Calculated properties

Q: What does r2SCAN meta-GGA give for tetragonal La<sub>2</sub>Ir<sub>4</sub>CoAs<sub>3</sub> [P-4m2]?
A: The N(E) within ~0.4 eV of E<sub>F</sub> is 0.470 states/eV per atom, the spin polarisation of the electronic states near the Fermi level is -13.92 % and the maximum site-projected spin moment is 2.123 Bohr magnetons.

Q: What does r2SCAN meta-GGA give for trigonal TiRuP [P31m]?
A: The N(E) within ~0.4 eV of E<sub>F</sub> is 0.609 states/eV per atom.

Task: estimate the HSE06+D3 result for a 2D sheet of monoclinic ruthenium diselenide [C2/m] (1L nanosheet).
Answer: theoretical lowest direct bandgap 1.815 eV

Q: What does r2SCAN meta-GGA give for Ni at the Pt position (Ni<sub>Pt</sub>) in tetragonal SrPt<sub>2</sub>Cd<sub>4</sub> [P4<sub>2</sub>/mnm] (substituted fraction x = 1/8) (remark: doubtful: the k-mesh, or the interpolation on it, may be too coarse)?
A: The a-axis length is 8.308 Å and the c is 4.418 Å.

Task: estimate the HSE06 hybrid DFT result for the (010) facet of orthorhombic PuNiC<sub>2</sub> [Amm2] (slab thickness = 4.5 Å).
Answer: N(E) within ~0.2 eV of E<sub>F</sub> 0.147 states/eV per atom, spin polarisation of the electronic states near the Fermi level 20.00 % and maximum site-projected spin moment 4.490 Bohr magnetons

Q: What does PBEsol+DMFT give for a neutral S vacancy (next to 1 Au and 3 Cr) in AuCr4GaS8 [F-43m] (28-atom cell) (remark: not the ground state)?
A: The maximum long-time d-shell magnetic moment in the paramagnetic phase is 3.652 Bohr magnetons and the instantaneous d-shell moment (maximum over sites) is 3.804 Bohr magnetons.

Task: estimate the DFT (PBEsol) result for Mn at the Zn position (Mn<sub>Zn</sub>) (site 3 of 3) in 6H-zinc sulfide (substituted fraction x = 1/18).
Answer: net magnetic moment of the simulation cell (spin only) 5 Bohr magnetons and maximum site-projected spin moment 4.088 Bohr magnetons

Task: estimate the SevenNet-0 (machine-learned potential) result for the (11-20) surface of CoNi3 [P-6m2] (3.7 Å film).
Answer: E<sub>surf</sub> 2.30 J/m2

Q: What does DFT (PBEsol) give for a neutral vacancy on the Cd sublattice (V<sub>Cd</sub>) (site 2 of 8) in rhombohedral ordered CdS<sub>0.5</sub>Se<sub>0.5</sub> [R3m] (simulation box of 48 atoms)?
A: The theoretical occupied-unoccupied gap is 0.000 eV.

Task: estimate the r2SCAN meta-GGA result for Cd at the Ta position (Cd<sub>Ta</sub>) in 6H-Ba<sub>4</sub>Ta<sub>2</sub>O<sub>9</sub> [P6<sub>3</sub>/m] (substituted fraction x = 1/4).
Answer: net magnetic moment of the simulation cell (spin only) 3 Bohr magnetons and maximum site-projected spin moment 0.613 Bohr magnetons

Q: What does r²SCAN+rVV10 give for cubic IrNiSi [F-43m]?
A: The cell volume per atom is 13.3 Å3/atom.

Q: What does HSE06 hybrid DFT give for the (001) facet of orthorhombic WCr [Imma] (slab thickness = 17.0 Å)?
A: The N(E) within ~0.2 eV of E<sub>F</sub> is 0.414 states/eV per atom.

Q: What does r2SCAN meta-GGA give for Sb2GeO5 [Cmc21]?
A: The density ρ is 5.802 g cm⁻³, the mean nearest-neighbor separation is 1.872 Å, the a-axis length is 16.41 Å, the unit-cell edge length b is 5.132 Å, the c is 5.385 Å and the mean nearest-neighbour (NN) distance of antimony for a coordination number of 6 is 2.358 Å.

Q: What does DFT-LDA give for orthorhombic Rb<sub>2</sub>GeClBr<sub>3</sub> [Immm]?
A: The reciprocal of the direction-averaged inverse hole effective mass is 0.191 m0.

Q: What does HSEsol give for hexagonal CaLaPt<sub>2</sub>Ni<sub>6</sub>B<sub>2</sub> [P6/mmm] (remark: doubtful: the average over energy may be far from the value at the Fermi level itself, and can even change the other way)?
A: The N(E) within ~0.4 eV of E<sub>F</sub> is 0.229 states/eV per atom.

Task: estimate the vdW-DF-C09 result for cubic AgAu<sub>3</sub>GeSb<sub>3</sub> [Pm-3m] (remark: doubtful: it includes the strain energy of another functional's geometry).
Answer: mixing enthalpy with respect to Pm-3m Au<sub>4</sub>GeSb<sub>3</sub> and Pm-3m Ag<sub>4</sub>GeSb<sub>3</sub> -0.232 meV atom⁻¹

Q: What does GFN1-xTB (tight binding) give for Cl at the Se position (Cl<sub>Se</sub>) (site 2 of 6) in trigonal Mo<sub>4</sub>SSe<sub>6</sub>Te [P3m1] (substituted fraction x = 1/24) (remark: doubtful: it relaxed to a cell whose proportions differ from the given one's by over 8%)?
A: The theoretical occupied-unoccupied gap is 0.000 eV.

Q: What does r²SCAN+rVV10 give for Ge at the Al position (Ge<sub>Al</sub>) (next to 2 Co and 6 Fe) in orthorhombic FeCoAl<sub>2</sub> [Pmma] (substituted fraction x = 1/16) (remark: doubtful: the cells may be in different spin or electronic states, so their differences needn't come from the stated change)?
A: The N(E) within ~0.4 eV of E<sub>F</sub> is 0.453 states/eV per atom, the spin polarisation of the electronic states near the Fermi level is 12.88 %, the net magnetic moment of the simulation cell (spin only) is 0.803 Bohr magnetons and the maximum site-projected spin moment is 1.953 Bohr magnetons.

Q: What does r2SCAN meta-GGA give for Hf substituting for Gd in hexagonal Gd2O3 [P-3m1] (1 in 12) (remark: doubtful)?
A: The net magnetic moment of the simulation cell (spin only) is 76.23 Bohr magnetons and the maximum site-projected spin moment is 6.723 Bohr magnetons.

Task: estimate the DFT (PBEsol) result for a (110)-oriented slab of Sr<sub>4</sub>Mg<sub>3</sub>Ag (ca. 11 Å thick, in the ordered crystal's own setting, outermost Sr sites occupied by Eu).
Answer: mean nearest-neighbor separation 3.305 Å, distance between the outermost atomic planes 8.584 Å and substituent–host NN distance in the slab 3.347 Å

Task: estimate the PET-MAD-S 1.6 (machine-learned potential) result for Bi at the Hg position (Bi<sub>Hg</sub>) (site 1 of 2) in orthorhombic ordered Cd<sub>0.25</sub>Hg<sub>0.75</sub>Te [Amm2] (substituted fraction x = 1/12).
Answer: ΔE<sub>sub</sub> 0.54 eV

Task: estimate the DFT (PBEsol) result for a (010) film of ScPdAu4 (about 9 Å thick (on the ordered crystal's own axes)).
Answer: workfunction 4.98 eV

Q: What does r2SCAN meta-GGA give for a neutral Ir antisite on the Zn site (Ir<sub>Zn</sub>) in rhombohedral Y<sub>2</sub>Ir<sub>3</sub>Zn [R-3m] (simulation box of 24 atoms)?
A: The average outward displacement of the defect's nearest neighbors is 0.011 Å and the largest displacement of a host atom is 0.016 Å.

Q: What does HISS give for orthorhombic TiPtPd [Pnma]?
A: The N(E) within ~0.4 eV of E<sub>F</sub> is 0.385 states/eV per atom.